Task: estimate the HSE06 result for a neutral S-site vacancy (next to 1 Hf and 2 Sn) in a sheet of Sn2HfS3Se3 (27 atoms per supercell).
Answer: theoretical largest energy gap near the Fermi level 1.101 eV

Task: estimate the PBEsol result for Ba2Li2PSb (P-6m2).
Answer: theoretical largest energy gap near the Fermi level 0.685 eV and theoretical energy of the lowest unoccupied state relative to the highest occupied state 0.685 eV

Task: estimate the HSE06 result for Cl at the S position (next to 2 Ba, 3 K and 1 Th) in ThBaK2S4 (P2/m) (sublattice concentration 1/16).
Answer: theoretical largest energy gap near the Fermi level 3.191 eV and theoretical energy of the lowest unoccupied state relative to the highest occupied state 0.000 eV

Task: estimate the ωB97X result for Pb8S5Se3 (Pmm2).
Answer: theoretical largest energy gap near the Fermi level 4.846 eV and theoretical energy of the lowest unoccupied state relative to the highest occupied state 4.846 eV

Task: estimate the RS-DDH result for cubic double perovskite TaAlSr2O6.
Answer: theoretical largest energy gap near the Fermi level 5.694 eV and theoretical energy of the lowest unoccupied state relative to the highest occupied state 5.694 eV

Q: What does HSE06@PBE give for neutral antisite Ga on the Al sublattice (site 3 of 3) in Al5GaAs6 (Pmm2) (24 atoms per supercell)?
A: The theoretical largest energy gap near the Fermi level is 2.054 eV and the theoretical energy of the lowest unoccupied state relative to the highest occupied state is 2.054 eV.

Q: What does HSE06 give for Pd at the Ag position in SnZnAg2S4 (I-42m) (sublattice concentration 1/8)?
A: The theoretical largest energy gap near the Fermi level is 0.374 eV, the theoretical energy of the lowest unoccupied state relative to the highest occupied state is 0.000 eV, the total spin magnetic moment of the cell is 1 μ_B and the largest on-site spin moment is 0.496 μ_B.

Task: estimate the r2SCANh+SOC result for Pd3Fr2Te4 (Fmmm).
Answer: theoretical largest energy gap near the Fermi level 1.341 eV and theoretical energy of the lowest unoccupied state relative to the highest occupied state 1.341 eV

Q: What does TASK give for Zr substituting for Ga in InGaZnO4 (R3m) (1 in 4)?
A: The theoretical largest energy gap near the Fermi level is 2.707 eV and the theoretical energy of the lowest unoccupied state relative to the highest occupied state is 0.000 eV.
In the lab, undoped InGaZnO4 (R-3m) shows a band gap of 3.5 eV (single crystal).

Task: estimate the HSE06 result for Ge substituting for O (6-fold site) in hexagonal La2O3 (P-3m1) (1 in 18) (remark: doubtful).
Answer: theoretical largest energy gap near the Fermi level 1.183 eV
Experimentally, undoped La2O3 (P-3m1) has a band gap of 5.7 eV.

Task: estimate the r2SCAN result for a neutral O-site vacancy in a sheet of ReOF2 (32 atoms per supercell).
Answer: theoretical largest energy gap near the Fermi level 0.432 eV and theoretical energy of the lowest unoccupied state relative to the highest occupied state 0.432 eV

Q: What does PBEsol give for neutral antisite Lu on the Na sublattice (site 1 of 2) in LuNa3Cl6 (R-3) (30 atoms per supercell) (remark: doubtful: the moment doesn't fit the electron count, so bands are partly filled on this k-mesh)?
A: The theoretical largest energy gap near the Fermi level is 4.884 eV and the theoretical energy of the lowest unoccupied state relative to the highest occupied state is 0.000 eV.